DFT results

| Crystal | Symmetry | Case | Functional | Remark | Result |
|---|---|---|---|---|---|
| GaZr2Hf2Si | #5 | - | DFT-HSE06 | - | bulk modulus B 129 GPa |
| MgAg3ZnGa | P21/m | (100) surface, 22.2 Å film | DFT-PBEsol | - | WF 4.16 eV |
| LaTaGe | - | (100) film, about 8 Å thick (on the ordered crystal's own axes), with Ce for the outermost La | DFT-HSE06 | doubtful: this k-mesh is coarse for a metal | WF 3.50 eV |
| NiRhNb | #38 | (100) facet, 13.5 Å thick | DFT-r2SCAN | - | computed energy band gap 0.00 eV |
| Zn3NiZr2 | #194 | (10-10) facet, 13.2 Å thick | DFT-PBEsol | - | WF 3.76 eV |
| AlMnSi | #107 | - | DFT-PBEsol | - | elastic stiffness constant C33 289.6 GPa; elastic stiffness constant C44 194.3 GPa; polycrystalline Poisson's ratio ν (Hill average) 0.186; longitudinal sound velocity v_l (polycrystalline) 8.556 km/s; v_t (polycrystal) 5.316 km/s; θ_D^el 764.0 K |
| SrAg2SeTe | P3m1 | - | MACE-MPA-0 (machine-learned potential) | - | ΔH_f -0.83 eV per atom |
| Lu2MgB6 | #191 | - | DFT-PBEsol | - | ΔH_f -0.54 eV per atom |